Calculated properties

| Crystal | Symmetry | System | Functional | Remark | Result |
|---|---|---|---|---|---|
| amorphous InGaZnO4 quenched at 270 K/ps | - | O atom (bonded to 3 In and 1 Ga; 3.02 Å from the defect) at an O vacancy holding two H (charge +2; as one H on metal and a hydroxyl; the missing O was bonded to 2 In and 1 Ga; nearest metals Ga at 1.8 Å, In at 2.4 Å, Zn at 2.9 Å, In at 3.0 Å and In at 3.7 Å) | LAK on r²SCAN geometries | such values missed their lab check; a learned potential made the glass | ¹⁷O quadrupolar coupling constant C_Q 3.14 MHz |
| gas-phase electron-impact dissociative ionization e + SiH2=NH → H⁺ + SiHNH + 2e | - | parent molecule: silanimine | B2GP-PLYP-D3(BJ)//ωB97X-D3(BJ) | not checked against measurements | thermochemical threshold at 0 K 16.93 eV |
| tetragonal molybdenum disilicide | No. 139 | cobalt on the molybdenum sublattice at the (110) stacking fault, R = 1/4[1-11] | r²SCAN | not checked against measurements | segregation energy at the site closest to the fault plane (negative = bound) 0.324 eV; segregation energy at the lowest-energy site near the fault (negative = bound) -0.024 eV |
| two-atom system of uncharged Kr and Au in free space | - | most stable electronic state found | scalar-relativistic r²SCAN | - | relative energy E_rel of the second-lowest vs. the lowest electronic configuration found at 0.35 Å 0.50 eV; relative energy E_rel of the second-lowest vs. the lowest electronic configuration found at 0.4 Å 0.46 eV; relative energy E_rel of the second-lowest vs. the lowest electronic configuration found at 0.5 Å 0.01 eV; relative energy E_rel of the second-lowest vs. the lowest electronic configuration found at 0.6 Å 0.80 eV |
| gaseous Si(SiMe3)F3⁻ | - | doublet, anion of: trifluoro(trimethylsilyl)silane | ωB97X-D3(BJ) | the ion is at best metastable | zero point energy (ZPE) 3.229 eV |
| an isolated pair of neutral Cd and La atoms | - | lowest electronic state found, head-on collision, by centre-of-mass energy | scalar-relativistic Hartree-Fock | not checked against measurements | apsis of the collision at 1 eV 2.677 angstrom; apsis of the collision at 3 eV 2.349 angstrom; apsis of the collision at 10 eV 1.956 angstrom; apsis of the collision at 30 eV 1.600 angstrom; apsis of the collision at 100 eV 1.259 angstrom; apsis of the collision at 300 eV 0.997 angstrom |
| gas-phase dissociative electron attachment e⁻ + SiF3(dmp) → SiF2(dmp)⁻ (rearranged) + F | - | dmp: 3-dimethylaminopropyl | B2GP-PLYP-D3(BJ)//ωB97X-D3(BJ) | not checked against measurements | thermochemical threshold at 0 K 5.58 eV |
| a shorted capacitor of tetragonal (P4mm) BaTiO3 (001) between SrO-ended SrRuO3(001) electrodes | - | 9 cation planes thick, ending in TiO2, cubic perovskite SrRuO3 strained to fit the film, abrupt single-domain model, polarity named as it started, at the interface that the polarization points toward | r²SCAN+rVV10 | not checked against measurements; the film lost most of its polarization as it relaxed | areal density of Ti(film)–O(electrode) contacts 6.4 per nm²; minimum Ti(film)–O(electrode) interatomic distance d_min 1.90 angstrom; ⟨d⟩ of Ti(film)–O(electrode) contacts 1.90 angstrom; areal density of O(film)–Sr(electrode) contacts 25.4 per nm²; minimum O(film)–Sr(electrode) interatomic distance d_min 2.74 angstrom; ⟨d⟩ of O(film)–Sr(electrode) contacts 2.74 angstrom |
| B3-type ZnO with Sr at 25% cation-site occupancy | - | 0 GPa, Zn36Sr12O48 quasirandom supercell, single configuration | r²SCAN+rVV10 | - | Q_Bader(Zn), mean 1.25 e; Q_Bader(Sr), mean 1.54 e; Q_Bader(O), mean -1.32 e |
| one Co atom on free-standing monolayer 1H-WSe2 with two Se vacancies, one in each face and as close as they can be | - | at the transition state for passing through | r²SCAN+rVV10 | - | atom–sheet distance, measured from the sheet's mid-plane 0.00 angstrom; Bader charge of Co -0.46 e; Hirshfeld-partitioned spin magnetization on Co 1.19 μ_B; spin moment of the whole cell (N↑ − N↓) 1 μ_B; nearest-neighbour Co–W distance 2.21 angstrom; structural deformation energy of the sheet 3.56 eV |
| reaction of the NH2O⁻ anion with Si(OSiH3)2(OH)–OSiH3 (model compound for SiO2) that cleaves the Si–O linkage in water | - | microsolvated by 3 extra waters, 1 mol/L etchant, associative route | r²SCAN-D4/SMD//B3LYP-D4 | this method missed its lab check | relative Gibbs energy of intermediate 3 (adduct, 25 °C, separated reactants = 0) -8.0 kJ mol⁻¹; ΔG_TS4 relative to the sum of the isolated reactants (Si-O scission, T = 25 °C) 28.5 kJ mol⁻¹; G(product complex) − G(separated reactants) at 25 °C -13.8 kJ mol⁻¹ |
| [Zr(C2O4)(OH)2(H2O)3] dissolved in water | - | pentagonal bipyramidal, singlet, ligand bound by 2 carboxyl O; ligand, in any protonation state: oxalate | B3LYP-D4/C-PCM with no outer waters | - | bond length r(O-H) at the H bearing the most positive charge 0.971 angstrom; zero-point energy correction 326.0 kJ mol⁻¹; coordination number of the Zr center 7 |